Calculations on Cd2SeTe (No. 156) with LAK yield a theoretical direct gap E_g,dir of 0.738 eV.